Calculations on YbI2 (P-3m1) with r2SCAN shifted to the HSE06 gap + spin-orbit coupling yield a refractive index at 589 nm (across c) of 2.26 and a refractive index at 589 nm (along c) of 1.96.
Calculations on AgPuTeSe (C2/m) with r2SCAN+rVV10 shifted to the HSE06 gap yield a refractive index at 589 nm (along a) of 3.18, a refractive index at 589 nm (perpendicular to the ab plane) of 3.24 and a refractive index at 589 nm (along b) of 3.52.
Calculations on Sr2CaMoN4 (Pmn2_1) with r2SCAN shifted to the HSE06 gap yield a refractive index at 589 nm (along a) of 2.42, a refractive index at 589 nm (along b) of 2.41 and a refractive index at 589 nm (along c) of 2.37.
Calculations on TlCd2InF8 (P2/m) with r2SCAN shifted to the HSE06 gap yield a refractive index at 589 nm (at 19° from a) of 1.66, a refractive index at 589 nm (at 19° from c) of 1.68 and a refractive index at 589 nm (along b) of 1.71.
With r2SCAN+U shifted to the HSE06 gap, we obtain for Ba2YFeO5 (P2_1/c) a refractive index at 589 nm (at 10° from c) of 1.96, a refractive index at 589 nm (nearly perpendicular to the ac plane) of 1.96 and a refractive index at 589 nm (nearly perpendicular to the bc plane) of 1.99.
With r2SCAN shifted to the HSE06 gap, we obtain for Mg4MnN4 (P-1) a refractive index at 589 nm (at 31° from b) of 2.22, a refractive index at 589 nm (at 45° from a) of 2.60 and a refractive index at 589 nm (at 45° from c) of 2.83.
Calculations on TlPd2F5 (Imma) with r2SCAN shifted to the HSE06 gap yield a refractive index at 589 nm (along a) of 1.90, a refractive index at 589 nm (along b) of 1.99 and a refractive index at 589 nm (along c) of 1.98.
With r2SCAN+rVV10 shifted to the HSE06 gap, we obtain for NaIn2NpCl6 (C2/m) a refractive index at 589 nm (nearly perpendicular to the bc plane) of 1.93, a refractive index at 589 nm (at 8° from c) of 1.93 and a refractive index at 589 nm (along b) of 1.94.
With r2SCAN+rVV10 shifted to the HSE06 gap, we obtain for Mg3Sb2 (R-3c) a refractive index at 589 nm (across c) of 4.01 and a refractive index at 589 nm (along c) of 4.22.
Calculations on C12H12Cl2GaN (P2_1) with r2SCAN+rVV10 shifted to the HSE06 gap yield a refractive index at 589 nm (along b) of 1.81, a refractive index at 589 nm (at 4° from a) of 1.83 and a refractive index at 589 nm (nearly perpendicular to the ab plane) of 1.92.
Calculations on BaSr2MnS4 (Cmcm) with r2SCAN+rVV10 shifted to the HSE06 gap yield a refractive index at 589 nm (along a) of 2.26, a refractive index at 589 nm (along b) of 2.23 and a refractive index at 589 nm (along c) of 2.22.
Calculations on Bi2TeI (R-3m) with r2SCAN+rVV10 shifted to the HSE06 gap yield a refractive index at 589 nm (across c) of 4.34 and a refractive index at 589 nm (along c) of 3.78.
Calculations on Na2Hf(OH)6 (R-3) with r2SCAN+rVV10 shifted to the HSE06 gap yield a refractive index at 589 nm (across c) of 1.61 and a refractive index at 589 nm (along c) of 1.63.
Calculations on CsTl2F3 (Pmc2_1) with r2SCAN+rVV10 shifted to the HSE06 gap yield a refractive index at 589 nm (along a) of 2.07, a refractive index at 589 nm (along b) of 2.00 and a refractive index at 589 nm (along c) of 1.99.
Calculations on FeIn(AsO4)2 (I-4m2) with r2SCAN+U shifted to the HSE06 gap yield a refractive index at 589 nm (across c) of 1.99 and a refractive index at 589 nm (along c) of 2.12.
Calculations on ZnSeO3 (Pnma) with r2SCAN shifted to the HSE06 gap yield a refractive index at 589 nm (along a) of 1.97, a refractive index at 589 nm (along b) of 2.13 and a refractive index at 589 nm (along c) of 2.11.